Computed values

| Compound | Symmetry | Method | Result |
|---|---|---|---|
| PdAg3Br6Cl2 | C2/m | r2SCAN+rVV10 | Bader partial charge averaged over Ag sites 0.65 e; Bader partial charge averaged over Pd sites 0.69 e; Bader partial charge averaged over Br sites -0.26 e; Bader partial charge averaged over Cl sites -0.53 e |
| Cm(BF4)3 | P63/m | DFT (r2SCAN) | ⟨q_Bader⟩(Cm) 2.46 e; Bader partial charge averaged over B sites 2.52 e; Bader partial charge averaged over F sites -0.84 e |
| Mn8Sr16O29 | P1 | r2SCAN+U | Bader partial charge averaged over Sr sites 1.58 e; Bader partial charge averaged over Mn sites 1.76 e; Bader partial charge averaged over O sites -1.36 e |
| Pt6La2BSb | Cm | DFT (r2SCAN) | Bader partial charge averaged over La sites 1.75 e; Bader partial charge averaged over Pt sites -0.74 e; Bader partial charge averaged over B sites 0.32 e; Bader partial charge averaged over Sb sites 0.61 e |